Computed values

DFT-PBEsol gives YIrAl (Imma, No. 74) a density of states within about 0.4 eV of the Fermi energy of 0.628 states/eV per atom.
PBE+D4 predicts that an atomically thin sheet of gallium(II) sulfide (GaS) has an ionization potential of 6.29 eV.
DFT-r2SCAN predicts that HfCl4 (P2/c) (remark: doubtful: it includes the strain energy of another functional's geometry) has a formation energy of -2.11 eV/atom. As measured, it has a formation enthalpy of -239 kcal/mol, or -2.073 eV/atom.
PET-OMat-S (machine-learned potential) predicts that Pb₂Sn₂S₂TeSe (Pm, No. 6) (periodic 3/3 multilayer) has a formation energy of -0.44 eV/atom.
PBE+D4 predicts that an atomically thin sheet of indium monoselenide (InSe) (180°-twisted bilayer with Se in the hollow position) has an ionization potential of 5.60 eV.
DFT-PBEsol gives Au2AgIn (Pmm2) an atomic volume of 18.1 Å^3/atom.
DFT-PBE gives TiMoSeS (P3m1, No. 156) a density of states within about 0.4 eV of the Fermi energy of 0.756 states/eV per atom, a Hill shear modulus of 89.30 GPa, a polycrystalline Young's modulus (Hill) of 223.4 GPa, an elastic constant C11 of 219.1 GPa, an elastic constant C12 of 90.06 GPa and an elastic constant C13 of 111.9 GPa.
DFT-PBEsol predicts that an atomically thin sheet of tungsten ditelluride (WTe₂) (remark: doubtful: it includes the strain energy of another functional's geometry) has a formation energy of -0.01 eV/atom.
TPSS predicts that HfNbSi₂C₄ (P3m1, No. 156) (periodic 1/1 multilayer) has a density of states within about 0.4 eV of the Fermi energy of 0.299 states/eV per atom.
DFT-PBE predicts that Sr₂TiRuO₆ (P4/mmm, No. 123) has an a-axis lattice constant of 3.925 Å, a unit-cell parameter c of 7.965 Å, a theoretical density of 5.685 g/cm3, a ⟨d_NN⟩ of 2.121 Å and an average distance from Sr to its 12 nearest neighbors of 2.789 Å.
DFT-PBEsol gives CoPdNi₂Ge₂Si₂ (Pmm2, No. 25) (periodic 1/1 multilayer) a formation energy of -0.40 eV/atom.
MACE-MPA-0 (machine-learned potential) predicts that HfZrCoP (Pm, No. 6) (periodic 1/1 multilayer) has an atomic volume of 16.3 Å^3/atom.